| Crystal | Space group | System | Method | Result |
|---|---|---|---|---|
| WSTe | P$\bar{3}$m1 | 2D sheet, 1 layer | DFT (LDA) | theoretical direct band gap 1.583 eV |
| HfNb$_{2}$Mo$_{3}$N$_{6}$ | P$\bar{6}$2m | - | DFT-PBEsol | bulk modulus K 343 GPa |
| HfTiGe$_{2}$Si$_{2}$(100) | C2 | 6.6 Å film | DFT-PBEsol | workfunction 4.06 eV |
| HgTe | F$\bar{4}$3m | - | r2SCAN+D3(BJ) | theoretical energy separation between the highest filled and lowest empty states 0.000 eV |